Calculations on AlGaScZn [Pmmm, #47] with r²SCAN yield an average DOS within approximately ±0.4 eV of the Fermi level of 0.292 states/eV per atom.
Calculations on a Ge_{i}^× center in Ge3La4 [I-43d, #220] (28-site supercell) with GGA-PBEsol yield an average DOS within approximately ±0.4 eV of the Fermi level of 0.626 states/eV per atom.
With LDA, we obtain for a Fe_{Co} center in CoCrP2 [P21/m, #11] (x_Fe = 25%) an average DOS within approximately ±0.4 eV of the Fermi level of 0.747 states/eV per atom.
Calculations on Al2BaSi2 [I4/mmm, #139] with HSE yield an average DOS within approximately ±0.4 eV of the Fermi level of 0.209 states/eV per atom.
With r²SCAN+D3(BJ), we obtain for Mo6CdS8 [R-3] an average DOS within approximately ±0.4 eV of the Fermi level of 0.508 states/eV per atom.
With rMS-RPBEl, we obtain for CaY3 [P63/mmc] an average DOS within approximately ±0.4 eV of the Fermi level of 1.838 states/eV per atom.
Calculations on a Ti_{Ru}^× center in Ba2O6RuTi [P4/mmm, #123] (40-site supercell) with HSE yield an average DOS within approximately ±0.4 eV of the Fermi level of 0.183 states/eV per atom.
With SG4, we obtain for BaGePdSi2 [I4mm, #107] an average DOS within approximately ±0.4 eV of the Fermi level of 0.338 states/eV per atom.
With r²SCAN+SOC, we obtain for RhPdCuIn [F-43m] an average DOS within approximately ±0.4 eV of the Fermi level of 0.320 states/eV per atom.
Calculations on a P_{B} center (site 2 of 3) in Al3B10Mg2 [P6/mmm, #191] (x_P = 10%) with HISS yield an average DOS within approximately ±0.4 eV of the Fermi level of 0.095 states/eV per atom.
With HSE, we obtain for a vanadium atom occupying an aluminum lattice site (6-fold site) in delta-Al3Pd2 [P-3m1, #164] (1 in every 18 substituted) an average DOS within approximately ±0.4 eV of the Fermi level of 0.228 states/eV per atom, a spin polarization P close to the Fermi level of 5.48 % and a maximum local spin moment of 2.310 μB.
Calculations on a Ge_{Ti} center in L12 Rh3Ti (1 in every 8 substituted) with r²SCAN+SOC yield an average DOS within approximately ±0.4 eV of the Fermi level of 0.802 states/eV per atom.
Calculations on a Ti_{V}^× center (site 1 of 2) in Sb2TiV5 [P-4m2, #115] (32-site supercell) with HSE12s yield an average DOS within approximately ±0.4 eV of the Fermi level of 0.625 states/eV per atom.
With GGA-PBEsol, we obtain for a W_{Ni} center in CsCl-type nickel monoaluminide (1 in every 16 substituted) an average DOS within approximately ±0.4 eV of the Fermi level of 0.485 states/eV per atom.
Calculations on a neutral Zr-on-Ni antisite in ZrNiGe2 [P4/nmm] (32-atom cell) with r²SCAN yield an average DOS within approximately ±0.4 eV of the Fermi level of 0.511 states/eV per atom.
With SG4, we obtain for a Ge_{C} center (next to 4 W) in C4SiTiW2 [P3m1, #156] (1 in every 16 substituted) (remark: doubtful: the average over energy may be far from the value at the Fermi level itself, and can even change the other way) an average DOS within approximately ±0.4 eV of the Fermi level of 0.466 states/eV per atom.
Calculations on MnPd6Ta [P4/mmm, #123] with BEEF-vdW yield an average DOS within approximately ±0.4 eV of the Fermi level of 0.383 states/eV per atom, a spin polarization P close to the Fermi level of 21.99 % and a maximum local spin moment of 4.037 μB.
Calculations on OsRuTa2 [C2, #5] with optB88-vdW yield an average DOS within approximately ±0.4 eV of the Fermi level of 0.707 states/eV per atom.
Calculations on Ba2IrO6 [P63mc, #186] with r²SCAN yield an average DOS within approximately ±0.4 eV of the Fermi level of 0.619 states/eV per atom.
With HSEsol, we obtain for an Au_{Ir} center (site 2 of 2) in FeIr6W [P4/mmm, #123] (1 in every 24 substituted) an average DOS within approximately ±0.4 eV of the Fermi level of 0.363 states/eV per atom, a total magnetization of the cell of 0.000 μB and a maximum local spin moment of 3.735 μB.
With HSE, we obtain for a Zr_{i}^× center in Pt3Ti2Zr3 [P63/mcm, #193] (32-site supercell) an average DOS within approximately ±0.4 eV of the Fermi level of 0.680 states/eV per atom.
With HSE, we obtain for a neutral Mg vacancy in MgRuAs [P4/nmm] (24-atom cell) an average DOS within approximately ±0.4 eV of the Fermi level of 0.330 states/eV per atom.
Calculations on MgSn2 [P-62m] with HSE yield an average DOS within approximately ±0.4 eV of the Fermi level of 0.446 states/eV per atom.
Calculations on a Ca_{Pd} center in Al2Pd [Fm-3m, #225] (x_Ca = 12.5%) with LDA yield an average DOS within approximately ±0.4 eV of the Fermi level of 0.342 states/eV per atom.
Calculations on a Sb_{Ru} center (site 1 of 2) in 9R-barium ruthenium trioxide (1 in every 6 substituted) with r²SCAN+SOC yield an average DOS within approximately ±0.4 eV of the Fermi level of 0.512 states/eV per atom.
With rSCAN, we obtain for a Vac_{Rh}^× center in Ga5RhSc [P4/mmm, #123] (28-site supercell) an average DOS within approximately ±0.4 eV of the Fermi level of 0.324 states/eV per atom.
Calculations on a neutral Se-on-S antisite (site 3 of 3) in MoVS3Se [Pmm2] (24-atom cell) with r²SCAN+D3(BJ) yield an average DOS within approximately ±0.4 eV of the Fermi level of 0.501 states/eV per atom.
With r²SCAN, we obtain for Ge6Ir7Ti4 [Im-3m, #229] (remark: doubtful: the average over energy may be far from the value at the Fermi level itself, and can even change the other way) an average DOS within approximately ±0.4 eV of the Fermi level of 0.717 states/eV per atom.
Calculations on a Cu_{Co} center (site 2 of 2) in Co2Fe6NiPd3 [P4mm, #99] (x_Cu = 25%) with GGA-PBEsol yield an average DOS within approximately ±0.4 eV of the Fermi level of 0.815 states/eV per atom, a spin polarization P close to the Fermi level of -52.09 %, a total magnetization of the cell of 41.05 μB and a maximum local spin moment of 2.902 μB.
Calculations on Si2Ti2V [P4/mbm, #127] with LDA yield an average DOS within approximately ±0.4 eV of the Fermi level of 0.656 states/eV per atom.
Calculations on Ni substituting for Pd (site 1 of 2) in Pd3Au12In [P4/mmm] (1 in 6) with GGA-PBEsol yield an average DOS within approximately ±0.4 eV of the Fermi level of 0.406 states/eV per atom.
With vdW-DF-cx, we obtain for Mg3RuZn8 [P3m1, #156] an average DOS within approximately ±0.4 eV of the Fermi level of 0.247 states/eV per atom.